Computed values

Pt6CuIn in P4/mmm | HSE06 (remark: doubtful: the average over energy may be far from the value at the Fermi level itself, and can even change the other way) | density of states within about 0.4 eV of the Fermi level: 0.619 states/eV per atom
Cs2InBiI6 in R-3 | HSE06 | calculated widest gap near the Fermi level: 1.421 eV | calculated gap between filled and empty levels: 1.421 eV
Ti3O4 in I4/mmm, N substituting for O (4-fold site), sublattice concentration 1/20 | PBEsol+DMFT | largest lasting moment of a d shell in the paramagnet: 0.145 μB | largest instantaneous moment of a d shell: 1.414 μB
Li2CaPbCl6 in R3, Na substituting for Li (site 2 of 2), sublattice concentration 1/8 | CAM-B3LYP | calculated widest gap near the Fermi level: 8.072 eV | calculated gap between filled and empty levels: 8.072 eV
Sc6Ga2O in Fm-3m, neutral Ga-on-Sc antisite, 36-atom cell, from the pure elements | r²SCAN+D3(BJ) | defect formation energy: 0.43 eV
Al6PAs5 in Cm, Zn substituting for Al (site 3 of 4), sublattice concentration 1/18 | PBEsol | lattice constant a: 6.926 Å | lattice constant b: 11.95 Å | lattice constant c: 6.911 Å | mean distance from the doped site to its 4 nearest neighbours: 2.426 Å | change in volume per atom: -0.199 %
Pt3SeS5 in Cm, nanosheet, 1 ML | rVV10 | calculated smallest direct gap: 1.655 eV
Ag8Sb in I4/mmm, (100) surface, 8.7 Å film | HSE06 (remark: doubtful) | work function: 4.22 eV
Fr3Bi in Fm-3m, (1 1 0) face, 13.3 Å thick film | r2SCAN | surface energy: 0.14 J/m2
SrVCoP2 in I-4m2, (100) surface, 3.8 Å film | PBEsol | mean distance to the nearest neighbour: 2.370 Å | distance between the film's outermost nuclei: 4.330 Å | shortest distance between two atoms: 2.170 Å
AgInTeS in I212121 | revTPSS (remark: doubtful: it includes the strain energy of another functional's geometry) | energy of formation: -0.23 eV/atom
ordered AlAs0.5Sb0.5 in P3m1, neutral As vacancy (site 2 of 2), pure-element reservoirs, 32-atom supercell | r2SCAN | defect formation energy: 4.37 eV
Rh2O3(II)-type Fe2O3 in Pbcn, (100) surface, 3.4 Å film | r2SCAN | net moment: 1.71 μB/atom
TiSn2S6, nanosheet | PBEsol | density of states within about 0.4 eV of the Fermi level: 0.262 states/eV per atom
ordered Ga0.625Al0.375As0.125Sb0.875 in Pmm2, Cd substituting for Al (site 2 of 3), sublattice concentration 1/6 | LAK | calculated widest gap near the Fermi level: 0.495 eV | calculated gap between filled and empty levels: 0.000 eV
ZrP2O7 in Pnnm, (0 0 1) face, 5.4 Å thick film | HSE03 | electron affinity: 4.63 eV
La2Ni2Ga in Cmmm, (1 0 0) face, 9.8 Å thick film | HSE06 | density of states within about 0.2 eV of the Fermi level: 0.577 states/eV per atom
ZrO2, (001) film, about 8 Å thick, with S for the outermost O | PBE0@PBE | ionization energy: 7.68 eV
In2GaP2Sb in I-4m2, (1 0 0) face, 8.4 Å thick film | LDA | ionization energy: 4.69 eV
pseudobrookite Sc2TiO5, (0 0 1) face, 10.0 Å thick film | PBEsol | electron affinity: 3.95 eV
CaZn3Al in I4mm, Ni substituting for Zn (4-fold site), sublattice concentration 1/15 | HSE06 | density of states within about 0.4 eV of the Fermi level: 0.354 states/eV per atom
LaLu2AlO6 in Pmn21, (010) surface, 11.1 Å film | HSE06 | electron affinity: 1.44 eV
Ga2Al2P3As in Pm, neutral Al vacancy (next to 2 As and 2 P), 32-atom cell | HSE06 | calculated widest gap near the Fermi level: 1.520 eV | calculated gap between filled and empty levels: 0.000 eV
Ni2SnSb in P-6m2, (11-20) face, 9.8 Å thick film | OFR2 | calculated band gap: 0.00 eV